Computed values

Compound; Symmetry; Method; Remark; Bulk/shear modulus ratio; Longitudinal wave velocity [km s⁻¹]; Transverse speed of sound [km s⁻¹]; Average acoustic velocity [km s⁻¹]; Characteristic Debye temperature Θ [K]; Glass limit of κ_lat [W m-1 K-1]
GaRu5Y6; Immm; DFT-r2SCAN; metallic, and in good metals electrons carry most of the heat; 2.14; 4.83; 2.59; 2.90; 318; 0.76
SnPt6La2; C2/m; DFT-r2SCAN; metallic, and in good metals electrons carry most of the heat; 3.36; 3.80; 1.76; 1.98; 217; 0.55
PdMn2Te4; C2/m; DFT-r2SCAN; metallic, and in good metals electrons carry most of the heat; 2.91; 3.38; 1.64; 1.85; 189; 0.44
C14H12MnN2O6; P21/c; r2SCAN+rVV10; -; 2.18; 4.72; 2.52; 2.81; 390; 1.2